HSE06 run on quartz (silicon(IV) oxide) [P3₂21], C-Cu pair (C_O–Cuᵢ), net spin 1 μB at charge +2 and 2 μB at charge +1 (remark: may be a broken-symmetry spin state; the spin is unsure; one vibration describes it poorly; such values missed their lab check) finished: Huang Rhys factor (charge +2, from the geometry of charge +1) = 53, effective phonon energy (charge +2, along the +2/+1 configuration coordinate) = 16 meV, Huang Rhys factor (charge +1, from the geometry of charge +2) = 67, effective phonon energy (charge +1, along the +2/+1 configuration coordinate) = 12 meV, emission width at 0 K (electron capture at charge +2) = 0.52 eV
HSE06 run on zincblende gallium monoarsenide [F4̄3m], Zn-vacancy pair (Zn_Ga–Vac_As), net spin 1 μB at charge +1 and 0 μB at charge 0, in a metastable form at charge 0 (remark: one charge is never the lowest (negative U); one vibration describes it poorly; from an extrapolated curve; such values missed their lab check) finished: Huang Rhys factor (charge +1, from the geometry of charge 0) = 70
HISS run on zincblende cadmium(II) telluride, H in an interstitial position, net spin 1 μB at charge 0 and 0 μB at charge -1 (remark: one charge is never the lowest (negative U); one vibration describes it poorly; from an extrapolated curve; such values missed their lab check) finished: Huang Rhys factor (charge -1, from the geometry of charge 0) = 100
HSE06 run on hexagonal lanthanum sesquioxide [P3̄m1], C-for-O substitution, net spin 0 μB at charge +6 and 1 μB at charge +5, in a metastable form at charge +5 (remark: it has rearranged away from the named sites; one charge is never the lowest (negative U); an unsure charge correction; one vibration describes it poorly; such values missed their lab check) finished: Huang Rhys factor (charge +6, from the geometry of charge +5) = 53, effective phonon energy (charge +6, along the +6/+5 configuration coordinate) = 17 meV, Huang Rhys factor (charge +5, from the geometry of charge +6) = 52, effective phonon energy (charge +5, along the +6/+5 configuration coordinate) = 18 meV, emission width at 0 K (electron capture at charge +6) = 0.38 eV
DD-r²SCAN run on HfZrO4 [Pc], W on Hf's site next to interstitial H, net spin 2 μB at charge +1 and 1 μB at charge 0, in a metastable form at charge +1 (remark: a lower electronic state was found; one vibration describes it poorly; from an extrapolated curve; such values missed their lab check) finished: Huang Rhys factor (charge 0, from the geometry of charge +1) = 25
DD-r²SCAN run on β-gallium sesquioxide, C-vacancy pair (C_O–Vac_O), on the O site with 4 Ga neighbours at a mean 2.01 Å and the O site with 3 Ga neighbours at a mean 1.87 Å, net spin 0 μB at charge +2 and 1 μB at charge +1, in a metastable form at charge +1 (remark: one charge is never the lowest (negative U); one vibration describes it poorly; such values missed their lab check) finished: Huang Rhys factor (charge +2, from the geometry of charge +1) = 64, effective phonon energy (charge +2, along the +2/+1 configuration coordinate) = 35 meV, effective phonon energy (charge +1, along the +2/+1 configuration coordinate) = 22 meV
HISS run on alpha-Al2O3 [R-3c], interstitial Fe, net spin 1 μB at charge -1 and 2 μB at charge -2 (remark: one charge is never the lowest (negative U); the spin is unsure; a lower electronic state was found; one vibration describes it poorly; such values missed their lab check) finished: Huang Rhys factor (charge -1, from the geometry of charge -2) = 37, effective phonon energy (charge -1, along the -1/-2 configuration coordinate) = 41 meV, effective phonon energy (charge -2, along the -1/-2 configuration coordinate) = 44 meV
HISS run on C (carbon) [Fd3̄m], Al-H pair (Al_C–Hᵢ), net spin 0 μB at charge 0 and 1 μB at charge -1 (remark: the pair isn't bound at some charges; one vibration describes it poorly; from an extrapolated curve; such values missed their lab check) finished: Huang Rhys factor (charge -1, from the geometry of charge 0) = 30